alpha-quartz SiO2, Mg substituting for Si neighboring a Li interstitial (Mg_Si–Li_i), net spin 1 μB at charge +2 and 2 μB at charge +1, in a metastable form at charge +1 by DFT-HSE06 (remark: it has rearranged away from the named sites; the same atoms are lower as another defect) -> generalised configuration coordinate offset ΔQ between the +2 and +1 charge states 8.85 amu^½ Å, maximum atomic displacement between charge states +2 and +1 1.02 angstrom
beta-Si3N4 [P63/m], Tc on Si's site, net spin 0 μB at charge -3 and 1 μB at charge -4, in a metastable form at charge -4 by DD-r2SCAN (remark: one charge is never the lowest (negative U); an unsure charge correction) -> generalised configuration coordinate offset ΔQ between the -3 and -4 charge states 2.84 amu^½ Å, maximum atomic displacement between charge states -3 and -4 0.27 angstrom
β-Ga2O3, As substituting for Ga (AsGa), on the Ga site with 6 O neighbours at a mean 2.00 Å, net spin 1 μB at charge +1 and 0 μB at charge 0, in a metastable form at charge +1 by DFT-r2SCAN (remark: one charge is never the lowest (negative U)) -> generalised configuration coordinate offset ΔQ between the +1 and 0 charge states 2.20 amu^½ Å, maximum atomic displacement between charge states +1 and 0 0.18 angstrom
GaN, O substituting for N neighboring a H interstitial (O_N–H_i), net spin 0 μB at charge +2 and 1 μB at charge +1, in a metastable form at charge +2 by DFT-r2SCAN (remark: one charge is never the lowest (negative U); the pair isn't bound at some charges) -> generalised configuration coordinate offset ΔQ between the +2 and +1 charge states 3.75 amu^½ Å, maximum atomic displacement between charge states +2 and +1 0.38 angstrom
zircon-type HfSiO4, Mn substituting for Hf (MnHf), net spin 3 μB at charge 0 and 4 μB at charge -1 by HISS -> generalised configuration coordinate offset ΔQ between the 0 and -1 charge states 2.67 amu^½ Å, maximum atomic displacement between charge states 0 and -1 0.24 angstrom
AlN, P substituting for N (PN), net spin 1 μB at charge +1 and 0 μB at charge 0 by HISS -> generalised configuration coordinate offset ΔQ between the +1 and 0 charge states 1.58 amu^½ Å, maximum atomic displacement between charge states +1 and 0 0.24 angstrom
wurtzite ZnO [P63mc], P on O's site, net spin 0 μB at charge +1 and 1 μB at charge 0 by HISS (remark: one charge is never the lowest (negative U)) -> generalised configuration coordinate offset ΔQ between the +1 and 0 charge states 9.02 amu^½ Å, maximum atomic displacement between charge states +1 and 0 1.02 angstrom
Ge, substitutional S atom neighboring a vacancy (SGe–VGe), net spin 0 μB at charge 0 and 1 μB at charge -1 by DFT-HSE06 (remark: the spin is unsure; depends on the cell's size) -> generalised configuration coordinate offset ΔQ between the 0 and -1 charge states 2.82 amu^½ Å, maximum atomic displacement between charge states 0 and -1 0.13 angstrom
α-Al2O3, Re substituting for Al (ReAl), net spin 1 μB at charge -3 and 0 μB at charge -4 by HISS (remark: one charge is never the lowest (negative U); an unsure charge correction) -> generalised configuration coordinate offset ΔQ between the -3 and -4 charge states 5.34 amu^½ Å, maximum atomic displacement between charge states -3 and -4 0.59 angstrom
GaAs, antisite Ga on the As sublattice neighboring the As vacancy (GaAs–VAs), net spin 0 μB at charge +1 and 1 μB at charge 0, in a metastable form at charge 0 by DFT-HSE06 -> generalised configuration coordinate offset ΔQ between the +1 and 0 charge states 6.66 amu^½ Å, maximum atomic displacement between charge states +1 and 0 0.56 angstrom
Si, substitutional Zn atom neighboring a F interstitial (Zn_Si–F_i), net spin 2 μB at charge +1 and 1 μB at charge 0 by HISS (remark: the spin is unsure) -> generalised configuration coordinate offset ΔQ between the +1 and 0 charge states 3.23 amu^½ Å, maximum atomic displacement between charge states +1 and 0 0.50 angstrom